At the r2SCAN level, Sc6PdIn2 [P-62m] shows a width of the energy range where the principal components of Re ε differ in sign of 0.00 eV and an average interband dielectric loss factor ε″ over the 800–2500 nm band of 27.